compound  symmetry  theory  remark  E_form [eV/atom]  observed
SrBaSi  P42/mmc  r2SCAN  -  -0.41  -
orthorhombic ordered Zn0.5Hg0.5Se0.25Te0.75  No. 25  PET-OMat-S (machine-learned potential)  -  -0.33  -
monoclinic AuMoSe4  No. 10  r2SCAN  -  -0.22  -
trigonal MgScRbBr6  No. 149  LDA  doubtful: it includes the strain energy of another functional's geometry  -1.96  -
tetragonal AlSnSe  No. 129  HSE06  -  0.03  -
orthorhombic NiHfGe  No. 62  PBEsol  -  -0.81  -
ZrCdGa2  P4/mmm  MS2  doubtful: it includes the strain energy of another functional's geometry  -0.48  -
tetragonal PtRhMo  No. 107  LDA  -  -0.28  -
tetragonal Bi2LaO4Br  No. 123  PBEsol  -  -2.03  -
rhombohedral PtLa2Ba  No. 160  r2SCAN  -  -0.61  -
tetragonal AuNbHf2  No. 123  HSE06  -  -0.24  -
rhombohedral Sc2LuF9  No. 148  PET-MAD-S 1.6 (machine-learned potential)  -  -4.25  -
monoclinic Ni2AlCu3O6  No. 12  PBEsol  doubtful: it relaxed to a cell whose proportions differ from the given one's by over 8%  -1.19  -
Y3ZnAl2  P4/mmm  PBEsol  -  -0.42  -
cubic Cu3PSe4 (copper selenophosphate)  No. 215  PET-MAD-S 1.6 (machine-learned potential)  -  -0.18  -
tetragonal Co2HfSi2  No. 139  revTPSS  doubtful: it includes the strain energy of another functional's geometry  -0.84  -
monoclinic Al2B4AsP5  No. 8  HSE06  -  -0.26  -
monoclinic ordered Cu2ZrSe1.5S1.5  No. 8  PET-OMat-S+D3(BJ) (machine-learned potential)  -  -0.82  -
orthorhombic Zn4YSr  No. 71  LDA  doubtful: it includes the strain energy of another functional's geometry  -0.27  -
tetragonal Ga4Ti2Zr  No. 139  r2SCAN  -  -0.59  -
monoclinic ordered Ga0.25Sc0.25In0.5N  No. 8  RPA@r2SCAN  -  -0.45  -
monoclinic Li2GeSeTe  No. 11  SevenNet-0 (machine-learned potential)  -  -0.71  -
Zr2Si  I4/mcm  LDA  -  -0.84  formation enthalpy = -210 kJ/mol, or -0.724 eV/atom (298 K)
rhombohedral ordered MgSn0.5Ge0.5S3  No. 146  HSE06  -  -0.76  -
orthorhombic IrCoTi2La  No. 63  PET-OMat-S (machine-learned potential)  -  -0.53  -
Ti6Al2InN3  C2/m  SevenNet-0 (machine-learned potential)  -  -1.21  -
trigonal Li2Ag3NaSb2  No. 156  PBEsol  -  -0.24  -
monoclinic SnO2 (tin dioxide)  No. 12  PBEsol  -  -1.69  SnO2 (tetragonal, P42/mnm): formation enthalpy = -580.7 kJ/mol, or -2.006 eV/atom (298 K)
orthorhombic Hf2Si3C5  No. 44  PBEsol  -  -0.17  -
monoclinic InTlNa2Br4  No. 10  PBEsol  -  -1.22  -
hexagonal CuTi6Te2  No. 189  AM05  -  -0.40  -
trigonal ordered Cs0.5Rb0.5ZnBi  No. 164  PET-OMat-S (machine-learned potential)  -  -0.25  -